formula  system  theory  remark  result
α-cristobalite SiO2(101) with 4.9 single silanols per nm²  reaction O-GaEt2* + H2 → O-GaHEt* + C2H6 (co-reactant's ligand exchange; following O-H* + GaEt3 → O-GaEt2* + C2H6; the grafted Ga is bonded to one O and one OH of the surface), 1.63 nm² cell  r2SCAN+rVV10  this method missed its lab check on barriers  activation barrier (from the adsorbed state) 1.83 eV; transition-state energy (relative to the separated reactants) 1.75 eV; reverse barrier (from the adsorbed products) 2.39 eV; overall barrier (largest rise from any state to a later one, desorption included) 1.83 eV
Si(111):Cl with one Cl per top Si  etch step (*Si)3SiCl + H(g) → (*Si)2SiHCl + *Si• (H• breaking the Si-Si back bond), A = 1.15 nm² per surface cell  HSE06-D3(BJ)//r2SCAN+rVV10  this method missed its lab check on barriers; semilocal DFT tends to lower or remove radicals' barriers; the saddle may be that of another motion  activation barrier (from the adsorbed state) 0.28 eV; transition-state energy (relative to the separated reactants) 0.27 eV; reverse barrier 0.78 eV; overall barrier (largest rise from any state to a later one) 0.28 eV
α-Al₂O₃(0001) hydroxylated to 15.3 bridging OH/nm²  reaction O-Al(NMe2)2* + H2O → O-Al(NMe2)(OH)* + HNMe2 (co-reactant's ligand exchange; following O-H* + Al(NMe2)3 → O-Al(NMe2)2* + HNMe2; the grafted Al is bonded to one O and one OH of the surface), lateral cell size 1.37 nm²  r2SCAN+rVV10  this method missed its lab check on barriers  activation barrier (from an intermediate) 0.33 eV; transition-state energy (relative to the separated reactants) -0.41 eV; reverse barrier (from the adsorbed products) 1.07 eV; overall barrier (largest rise from any state to a later one, desorption included) 0.85 eV
clean germanium (001) surface with a 2×1 reconstruction  reaction SiH3CH3(g) → SiH3* + CH3* (dissociative adsorption; the two halves go to neighbouring atoms of two dimers in one row) at whichever two nearby dimer atoms give the lowest path (bare Ge and bare Ge), lateral cell area of 2.56 nm²  rev-vdW-DF2//r2SCAN+rVV10  r2SCAN+rVV10 missed its lab check on barriers; a lower path may exist  activation barrier (from the adsorbed state) 1.47 eV; transition-state energy (relative to the separated reactants) 1.05 eV; reverse barrier 1.94 eV; overall barrier (largest rise from any state to a later one) 1.47 eV
Si0.5Ge0.5(100)-(2×1), with one H on each dimer atom  etch step H2O2(g) → H2O (near the surface, with no covalent bond to it) + O (on a further Ge and its neighbour Ge), with the surface's Ge-Ge and Ge-Ge parted (the first reaction of H2O2 near the Ge-Ge back bond of (*Ge)(*Si)(*SiH)GeH), near the site: one Ge that starts bonded to Si at 2.38, Ge at 2.44, Ge at 2.44 and Ge at 2.46 Å, 1.22 nm² cell  HSE06-D3(BJ)//r2SCAN+rVV10  r2SCAN+rVV10 missed its lab check on barriers; another bond may react more easily; one random arrangement of the alloy  activation barrier (from the adsorbed state) 1.17 eV; transition-state energy (relative to the separated reactants) 0.92 eV; reverse barrier 2.10 eV; overall barrier (largest rise from any state to a later one) 1.17 eV
(0001) surface of β-Si₃N₄ terminated by OH (6.0 nm⁻²) and NH (6.0 nm⁻²)  etch step (*N)SiF3 + HF(g) + HF(g) → *NH + HF(g) + SiF4(g) (HF breaking the last Si-N back bond, with a second HF as the proton's relay; once the site has reacted with 2 HF), 1.50 nm² slab model  r2SCAN+rVV10  this method missed its lab check on barriers; the adsorbed state has already changed a bond; the surface is metastable, as it has a lower form  activation barrier (from the adsorbed state) 1.47 eV